Calculated properties

monoclinic InGaZnO4 (IGZO) (space group No. 10), complex of Li on the Zn site and N on the O site, ordered cations, at the O site with nearest neighbours 2 Ga + 2 Zn (d_avg = 2.03 Å), spin moment 1 μB in the +1 charge state and 0 μB in the 0 charge state | DFT (r2SCAN) (remark: one charge is never the lowest (negative U); the spin is unsure) | total mass-weighted distortion ΔQ (+1/0) 3.09 amu^½ Å | ΔR_max between charge states +1 and 0 0.15 Å
chlorinated α-Al2O3(0001), with 5.1 terminal Cl and 5.1 bridging OH per nm², C atom (in C9H21O3Ti; bonded to H, O and 2 C; one of 3 alike) of the adsorbed product of the step O-H* + Ti(OiPr)4 → O-Ti(OiPr)3* + iPrOH, coverage 0.73 per nm² | r2SCAN ΔSCF on r2SCAN+rVV10 geometries (remark: its lab check passed, but had no case like this; the product may have lower forms) | C 1s core ionization energy (relative to the vacuum level of the surface with no adsorbate, calibrated using one experimental peak) 293.13 eV
cubic Mo3Si (trimolybdenum silicide) (space group No. 223), Al diffusing interstitially | DFT (r2SCAN) (remark: not checked against measurements; a lower path may be missing) | 3D migration barrier 1.45 eV | formation energy of the highest transition state for Al migration, referenced to bulk Al 7.47 eV | interstitial migration energy Em along a path that never takes a substitutional site 1.41 eV
V_O complex with 2 N replacing 2 neighboring O, near the a-ZrO2/a-Al2O3 interface, depth in a-Al2O3 = 0.1 Å, relative to interface 1 | hybrid DFT (HSE06) (remark: one site in one model; the defect moves or rebonds away from this site) | total spin magnetisation in charge state -1 1 μ_B | Hirshfeld spin moment of the Zr atom carrying the most spin, charge state -1 0.53 μ_B
tetragonal strontium titanate (space group No. 140), Ni on the Ti site, charge -2, spin 1, about C4h symmetry, nucleus: Ni with 6 O at 2.04 Å, part of the defect and with the most spin | PBEsol on HSE06 geometries (remark: not checked against measurements; some of the distortion may be the host's own) | NQCC of ⁶¹Ni 0.00 MHz
amorphous In-Ga oxide (In:Ga = 1:2), O atom (bonded to 2 In and 2 Ga; to 1 In and 2 Ga without the defect; 2.57 Å from the defect) at an O vacancy holding one H (charge -1; as H on metal; the missing O was bonded to 1 In and 3 Ga; nearest metals Ga at 1.7 Å, Ga at 1.9 Å, Ga at 2.2 Å, In at 2.5 Å and Ga at 3.4 Å) | DFT (r2SCAN) (remark: not checked against measurements; a learned potential made the glass; it may ionize in a larger cell; metals trap two of the electrons, and in HSE06 such forms are almost never as stable as charge +1; without the cell's charged background, about 0.2 eV higher per unit of positive charge; with the core hole its sign may differ) | ΔEB(O 1s, initial state) with respect to the pristine-film O average -0.08 eV | O 1s binding energy shift in the initial-state approximation, relative to the same atom without the defect 0.46 eV
wurtzite gallium nitride, complex of In on the Ga site and Li on the Ga site, charge 0, spin 1, about C1 symmetry, nucleus: Ga with 4 N at 1.91 to 1.96 Å, 1.96 Å from the atom with the most spin | DD-PBE0 on HSE06 geometries (remark: the isotropic part lacks core polarization) | isotropic hf interaction constant a of ⁶⁹Ga -45.8 MHz | b(⁶⁹Ga) (axial hf term, A∥ = a + 2b) 1.16 MHz
HfZrO4 (space group Pc), La on Hf's site next to Ta on Hf's site, polar orthorhombic phase, Hf and Zr in alternate (001) planes, charge +1, spin 1/2, about C1 symmetry, nucleus: Zr with 7 O at 2.01 to 2.33 Å, 2.1 Å from the atom with the most spin | PBEsol on HSE06 geometries (remark: a lower, rearranged state exists) | ⁹¹Zr quadrupole coupling constant CQ -18.8 MHz | net spin within the atom's Voronoi cell -0.007 electrons